Formula & Space group & Functional & Result & observed \\
\hline
rhombohedral SiB$_{2}$S$_{3}$ & No. 148 & r2SCAN meta-GGA & shear modulus 16 GPa; Young's modulus 40 GPa & - \\
monoclinic Ba$_{2}$Sr$_{2}$AsPH$_{2}$ & No. 4 & r2SCAN+rVV10 & formation energy -1.09 eV/atom & - \\
hexagonal Rb$_{4}$Cu$_{6}$O$_{5}$ & No. 176 & r2SCAN+U & shear modulus 10 GPa; Young's modulus 25 GPa & - \\
alpha-sodium molybdate & - & r2SCAN meta-GGA & density 3.67 g/cm³; energy above competing phases -103 meV/atom; cohesive energy 4.97 eV/atom & density = 3.6 g/cm³ (cubic, H1_1 type) \\
orthorhombic TlMnAuO$_{5}$ & No. 55 & r2SCAN+U & density 9.14 g/cm³; energy above competing phases 84 meV/atom & - \\
orthorhombic calcium tetraborate (CaB$_{4}$O$_{7}$) & No. 31 & HSE06 hybrid DFT & calculated least direct gap 8.93 eV & - \\
cubic Ta$_{4}$CN$_{3}$ & No. 221 & r2SCAN, from the optical spectrum & plasma energy of the free electrons 9.65 eV & - \\
trigonal ScHf$_{3}$Be$_{4}$Ge$_{4}$ & No. 164 & DFT (PBEsol) & density 8.63 g/cm³; energy above competing phases 1 meV/atom; states at Fermi level 0.24 per eV per atom & - \\